Simulation summary

According to LAK with a full core hole on r2SCAN geometries, an O atom (neighbours Ga at 1.86 Å (which has 4 O), Zn at 2.02 Å (4 O), In at 2.19 Å (5 O), In at 2.26 Å (6 O); 2.57 Å from the defect) at an O vacancy (charge 0; the missing O was bonded to 2 In, 1 Ga and 1 Zn; nearest metals In at 2.1 Å, Zn at 2.2 Å, In at 2.3 Å, Ga at 2.4 Å and Zn at 3.3 Å) in amorphous InGaZnO4 (1 eV broadening, energy scale calibrated to ZnO's measured peak) (remark: such values missed their lab check; a learned potential made the glass) has an O K-edge absorption onset at a cross section of 0.25 Mb of 532.09 eV, an O K-edge XAS intensity-weighted average energy (IWAE, 528–548 eV) of 538.59 eV, an oxygen K-edge absorption peak energy (1st of 3 peaks) of 533.3 eV, an energy position of oxygen K-edge XANES peak 2 of 3 of 534.8 eV and a position of the 3rd of 3 oxygen K-edge X-ray absorption peaks of 539.1 eV.